When CdGe3O7 [#2] is calculated with r2SCAN, the volume is 11.5 Å³ per atom.

We ran r2SCAN+rVV10 on Ge15As8Te4 [#223] and found that its magnetic moment is 0.00 μB per atom.

We ran HSE06 on NaBi7Cu7TcO8Se8 [Pm] and found that its calculated band gap is 0.00 eV.

We ran r2SCAN+rVV10 on BaLaPd2 [#59] and found that its formation energy is -0.69 eV per atom.

We ran the study of adsorption in HSE06 (starting from r2SCAN's structures) on the (131) face of CuAg5 [#65] and found that its adsorption energy of H by HSE06 is 0.01 eV, its adsorption energy of CO by HSE06 is -0.51 eV and its adsorption energy of H less that of CO by HSE06 is 0.52 eV.

When ordered Ta0.5Nb0.5N [#25] is calculated with r2SCAN, the density is 11.58 g/cm³, the energy above competing phases is 15 meV/atom, the cohesive energy is 7.33 eV/atom and the states at Fermi level is 0.03 per eV per atom.

We ran r2SCAN on the (012) face of Mn3CoAs3 [#62] and found that its surface energy is 0.82 J/m².

When LiNbO3-type MgTiO3 [R3c] is calculated with GW (G0W0 from r2SCAN), the calculated band gap is 5.67 eV. As measured, MgTiO3 (R-3) has a band gap of 3.7 eV (298 K).

When Pt3Tl2Ga [P6/mmm] is calculated with r2SCAN, the shear modulus is 41 GPa and the Young's modulus is 109 GPa.

We ran r2SCAN on the (10-11) surface of Ca2Pd3Ag14 [R-3m] and found that its surface energy is 0.95 J/m².

We ran r2SCAN on YbMn2AsN [#63] and found that its formation energy is -0.92 eV per atom.

We ran the study of doping limits (r2SCAN+rVV10, against HSE06's band edges) on ordered In0.8Ga0.2As [#160] and found that its p-type doping limit above the valence-band top is -0.69 eV and its n-type doping limit below the conduction-band bottom is -1.17 eV.